Computed values

According to r2SCAN, Co₂Ni₃Rh in C2/m has a volume magnetization μ_0M of 1.21 T and a spin polarization P at the Fermi energy of -69 %. According to r2SCAN, EuGdH₆Ru in F-43m has a volume magnetization μ_0M of 1.77 T and a spin polarization P at the Fermi energy of 29 %.